Simulation summary

| formula | space group | system | functional | remark | result |
|---|---|---|---|---|---|
| bare rutile TiO2(110) | - | ordered monolayer of C6H6O (R-OH → RO* + H*, R = phenyl, H* on a surface anion), 3.49 molecules/nm², 2 per cell | optB88-vdW on rev-vdW-DF2 geometries | this kind of calculation missed its lab check; sensitive to the slab's thickness; such changes were mostly too negative | change in work function on coating (the step in the vacuum level, with no band bending) -1.08 eV |
| clean wurtzite ZnO(10-10) | - | ordered monolayer of the thiol C11H22S (R-SH → RS* + H*, R = undec-10-enyl, H* on a surface anion), 3.98 molecules/nm², 2 per cell | rev-vdW-DF2 | this kind of calculation missed its lab check; such changes were mostly too negative | change in work function on coating (the step in the vacuum level, with no band bending) -0.56 eV |
| CH3C(CH2)CH3 adsorbed on Al-terminated θ-CuAl2(001) precovered with 8.2 N per nm² | - | 1.46 nm² cell | rev-vdW-DF2 | the surface itself rearranges; the layer rearranges into a higher form than its reference, and a lower one may exist; the layer has a lower arrangement that the search missed; the search may have missed a lower arrangement of the layer; may include a further rebuilding of the surface | net Bader charge on the adsorbate -1.41 e; work function change on adsorption -0.14 eV; highest harmonic wavenumber of the adsorbate 2972 cm-1 |
| adsorbate-free W(110) | - | band of the bend of CH bonded to two C and W (the 6th highest in wavenumber of 7 such; one mode per cell) at the reacting site after the step aniline → NHPh* + H* (aniline dissociates at a bond to H), 1.1 nm² supercell | r²SCAN+rVV10 | not checked against measurements; the product may have lower forms | infrared intensity (per cell, field normal to the surface) 4.1 km/mol |
| bare AlN(10-10) | - | surface Al atom (bonded to 3 N, and to Cl of the adsorbate; level with the adsorbate-free surface's top heavy atom) beside intact adsorbed SiHCl3, coverage 1.08 per nm² | r²SCAN ΔSCF on r²SCAN+rVV10 geometries | its lab check passed, but had no case like this; partly dissociated, with a bond stretched by over 18%; its calibration, in a metal, may not carry over; at best metastable, as a reacted form is lower | core-level Al 2p3/2 binding energy (from the vacuum level of the adsorbate-free surface, calibrated to one measured line) 78.03 eV |
| amorphous indium gallium zinc oxide with an atomic ratio of In:Ga:Zn = 1:3:6 | - | O atom (bonded to 1 Ga and 3 Zn; 3.12 Å from the defect) at an O vacancy holding two H (charge +2; as one H on metal and a hydroxyl; the missing O was bonded to 4 Zn; nearest metals Zn at 1.8 Å, Zn at 2.1 Å, Zn at 2.7 Å, Zn at 2.9 Å and Ga at 3.5 Å) | HSE06 on r²SCAN geometries | such values missed their lab check; a learned potential made the glass | quadrupole coupling C_Q of ¹⁷O 3.08 MHz |
| dissociation of adsorbed CH3CH(CH3)OH into adsorbed CH3CH(CH2)OH and H on C6H6-precovered Mo(110) (1.7 C6H6 per nm²) | - | 1.75 nm² surface supercell | harmonic transition-state theory on rev-vdW-DF2 | this method missed its lab check on clean surfaces' barriers; any barrier to entering the layer is left out; may be too fast, as any rise to the separated fragments isn't counted | log10 of the reaction probability per collision from the gas (300 °C, if the layer doesn't block it) -4.3 |
| HfC | Fm-3m | Ru incorporated on the Hf sublattice | RPBE on r²SCAN geometries | not checked against measurements | solution energy (against bulk Ru and bulk Hf) 4.05 eV |
| OH-terminated α-Al2O3(1-102) with terminal and bridging OH densities of 4.1 and 4.1 nm⁻², respectively | - | C atom (in C5H7O2; bonded to 3 H and C; one of 2 alike) of reacted acetylacetone (enol) (split into C5H7O2 (on Al) and H (on O)), at a coverage of 0.82/nm² | PBEsol ΔSCF on r²SCAN+rVV10 geometries | not checked against measurements; other products may be lower | core-level C 1s binding-energy shift (relative to C bonded to 3 H and C in gaseous Hacac, a mean over 2 such atoms) -0.93 eV |
| NbB2 | P6/mmm | Hf diffusion via vacancies, substituting for Nb, as a complex with a vacant Nb site | r2SCAN | not checked against measurements; the ideal crystal is unstable in this method; activation energies built on it missed their lab check | migration barrier (within the (001) plane) 6.28 eV; upper bound on the migration barrier (in all three dimensions) 9.36 eV; top of the highest hop in which the guest moves (above the lowest guest-vacancy pair) 6.28 eV |
| amorphous In-Ga mixed oxide with a molar In-to-Ga ratio of 1:1 | - | O atom (bonded to 1 In and 2 Ga; 2.92 Å from the defect) at an O vacancy holding one H (charge +1; as H on metal; the missing O was bonded to 1 In and 2 Ga; nearest metals Ga at 1.9 Å, Ga at 1.9 Å, In at 2.4 Å, In at 3.4 Å and Ga at 3.5 Å) | LAK on r²SCAN geometries | such values missed their lab check; a learned potential made the glass | quadrupole coupling C_Q of ¹⁷O 4.94 MHz |
| gaseous VOBr2 | - | name: dibromooxovanadium | binary-encounter-Bethe (BEB) theory on G0W0 levels//ωB97X-D3(BJ) | not checked against measurements | electron-impact ionization rate coefficient (Maxwellian electrons, kT = 2 eV) 3e-16 m³/s; electron-impact ionization rate coefficient (Maxwellian electrons, kT = 3 eV) 2.8e-15 m³/s; electron-impact ionization rate coefficient (Maxwellian electrons, kT = 5 eV) 1.9e-14 m³/s; electron-impact ionization rate coefficient (Maxwellian electrons, kT = 10 eV) 9.5e-14 m³/s |
| monoclinic HfO2 | P21/c | N incorporated on the O sublattice complexed with a Li interstitial defect, charge +1, spin 1/2, on the O site with 3 Hf at a mean 2.08 Å, about C1 symmetry, nucleus: Hf with 6 O at 2.03 to 2.25 Å and 1 N at 2.22 Å, 2.22 Å from the atom with the most spin | HSE06 | this charge is never the stable one | net spin on the atom (in its Voronoi cell) -0.003 electrons; net d spin on the atom (in its PAW sphere) -0.005 electrons |
| amorphous indium gallium zinc oxide with an atomic ratio of In:Ga:Zn = 1:4:1 | - | O atom (bonded to 3 Ga and 1 Zn; 2.92 Å from the defect) at interstitial H (charge +1; as a hydroxyl; nearest metals Zn at 2.5 Å, Ga at 2.5 Å, Ga at 2.6 Å, Zn at 2.6 Å and Ga at 2.7 Å) | r2SCAN | such values missed their lab check; a learned potential made the glass | quadrupole coupling C_Q of ¹⁷O 3.95 MHz; field-gradient asymmetry η 0.65 |
| clean Si(001)-2×1 | - | band of the Si-Ge stretch of GeH2 bonded to C and Si (mixed with the motion of the slab's own bonds; rock of GeH2 bonded to C and Si; one mode per cell) at the reacting site after the step GeH3CH3(g) → GeH2CH3* + H* (at the two atoms of one dimer (bare Si and bare Si)), 2.4 nm² cell | r²SCAN+rVV10 | the product may have lower forms | mean length of the stretching bonds 2.382 Å; Cartesian force constant between the bond's two atoms (along the bond) 8.3 eV/Å² |
| zinc-blende SiGe | F-43m | interstitial Zn, an ordered alloy, charge +1, spin 1/2, about Td symmetry, nucleus: Si with 4 Ge at 2.40 Å, 4.63 Å from the atom with the most spin, mean of 12 alike | DD-PBE0 on HSE06 geometries | the isotropic part lacks core polarization | isotropic ²⁹Si hyperfine coupling a -4.02 MHz; axial ²⁹Si hyperfine coupling b (A∥ = a + 2b) -1.17 MHz |